Simulation summary

DFT (LDA) run on Hf₂ZrSiO₈ (space group P4̄m2), with the lattice vectors of Hf₂ZrTiO₈ finished: calculated VBM–CBM gap = 1.27 eV
PET-OMat-S (machine-learned potential) run on FeCo₃B₄ (space group Pm), under uniaxial strain of +1% in the [001] direction finished: mean atomic volume = 7.8 Å3/atom